Task: estimate the MACE-MPA-0 (machine-learned potential) result for Pt3Co7 (Amm2).
Answer: modulus of rigidity (Hill average) 108.0 GPa, E_Hill 279.3 GPa, νH 0.293, polycrystalline P-wave velocity 5.288 km s⁻¹, transverse sound velocity vt of the polycrystalline aggregate 2.860 km s⁻¹ and Debye temperature (elastic) 408.9 K

Q: What does SevenNet-0 (machine-learned potential) give for Co2TiCu2 intermetallic (R-3m, No. 166)?
A: The modulus of rigidity (Hill average) is 17.03 GPa, the E_Hill is 48.37 GPa, the second-order elastic constant C11 is 121.6 GPa, the second-order elastic constant C12 is 70.60 GPa, the second-order elastic constant C13 is 98.34 GPa and the second-order elastic constant C33 is 186.8 GPa.

Q: What does PET-OMat-S (machine-learned potential) give for TiCo2Ge (titanium cobalt germanide) (P42/mmc, No. 131)?
A: The modulus of rigidity (Hill average) is 62.84 GPa, the E_Hill is 166.1 GPa, the frequency of the highest optical mode at Γ in the computed cell is 309.8 cm⁻¹, the relative energy E_rel (reference: Fm-3m ordering) is 172.6 meV per atom, the νH is 0.322 and the polycrystalline P-wave velocity is 5.545 km s⁻¹.

Q: What does SevenNet-l3i5 (machine-learned potential) give for CoCu5Ni2 intermetallic (I4/mmm, No. 139)?
A: The modulus of rigidity (Hill average) is 55.02 GPa, the E_Hill is 148.3 GPa, the second-order elastic constant C11 is 202.3 GPa, the second-order elastic constant C12 is 144.1 GPa, the second-order elastic constant C13 is 144.4 GPa and the second-order elastic constant C33 is 189.2 GPa.

Task: estimate the GAM result for Mg2PAs3 (Cmc21, No. 36).
Answer: modulus of rigidity (Hill average) 22.61 GPa, E_Hill 58.37 GPa, νH 0.291, polycrystalline P-wave velocity 4.793 km s⁻¹ and transverse sound velocity vt of the polycrystalline aggregate 2.604 km s⁻¹

Q: What does MACE-MPA-0 (machine-learned potential) give for V4WIr5 (P4/mmm)?
A: The modulus of rigidity (Hill average) is 130.3 GPa, the E_Hill is 336.6 GPa, the second-order elastic constant C11 is 511.2 GPa, the second-order elastic constant C12 is 117.8 GPa, the second-order elastic constant C13 is 186.7 GPa and the second-order elastic constant C33 is 423.5 GPa.

Q: What does PET-OMat-S (machine-learned potential) give for CsMnBiCl6 (cesium manganese bismuth chloride) (P312, No. 149)?
A: The modulus of rigidity (Hill average) is 5.82 GPa, the E_Hill is 15.36 GPa, the second-order elastic constant C11 is 27.64 GPa, the second-order elastic constant C12 is 15.04 GPa, the second-order elastic constant C13 is 7.34 GPa and the second-order elastic constant C33 is 18.28 GPa.

Q: What does PET-OMat-S (machine-learned potential) give for Ni3ZnAl2 intermetallic (P4/mmm, No. 123)?
A: The modulus of rigidity (Hill average) is 53.55 GPa, the E_Hill is 143.9 GPa, the second-order elastic constant C11 is 178.9 GPa, the second-order elastic constant C12 is 142.5 GPa, the second-order elastic constant C13 is 143.2 GPa and the second-order elastic constant C33 is 170.4 GPa.

Task: estimate the PET-OMat-S (machine-learned potential) result for Rh4NiMn5 intermetallic (P3m1, No. 156).
Answer: modulus of rigidity (Hill average) 127.4 GPa, E_Hill 318.2 GPa, second-order elastic constant C11 395.5 GPa, second-order elastic constant C12 99.41 GPa, second-order elastic constant C13 127.8 GPa and second-order elastic constant C33 400.3 GPa

Task: estimate the GGA-PBEsol result for K2BaCd2Se4 (potassium barium cadmium selenide) (C2/m, No. 12).
Answer: modulus of rigidity (Hill average) 8.94 GPa, E_Hill 22.87 GPa, νH 0.279, polycrystalline P-wave velocity 2.585 km s⁻¹ and transverse sound velocity vt of the polycrystalline aggregate 1.431 km s⁻¹

Q: What does PET-MAD-S 1.6 (machine-learned potential) give for ZrTiGe2Se2 (P4mm, No. 99) (in the unit cell of ZrTiSi2Se2)?
A: The modulus of rigidity (Hill average) is 62.11 GPa, the E_Hill is 152.5 GPa, the second-order elastic constant C11 is 229.8 GPa, the second-order elastic constant C12 is 98.36 GPa, the second-order elastic constant C13 is 74.08 GPa and the second-order elastic constant C33 is 72.62 GPa.

Task: estimate the SevenNet-l3i5+D3(BJ) (machine-learned potential) result for ScInAl2O6 (P-3m1).
Answer: modulus of rigidity (Hill average) 92.44 GPa, E_Hill 239.5 GPa, second-order elastic constant C11 299.9 GPa, second-order elastic constant C12 156.2 GPa, second-order elastic constant C13 134.9 GPa and second-order elastic constant C33 305.8 GPa